Simulation summary

At the HSE06 hybrid DFT level, a nanosheet of TiSnSSe3 shows a calculated band gap of 0.00 eV.
According to SevenNet-0 (machine-learned potential), LaGa2Al2 [I4/mmm, no. 139] has a V/N of 20.6 Å³ per atom.